Simulation summary

crystal & case & method & remark & adsorption-induced dipole moment per cell, positive if its positive end points away from the surface [e Å] & Δφ on adsorption [eV] & adsorption-energy ZPE correction [eV] & harmonic ΔS of adsorption at 250 °C and 1 bar [J/(mol K)] \\
\hline
pristine Ru(0001) & dimethylbis(methylcyclopentadienyl)hafnium adsorbed, surface cell area 1.57 nm² & r2SCAN+rVV10 & the adsorbed molecule has a nearly broken bond & 1.24 & -1.46 & -0.24 & -227 \\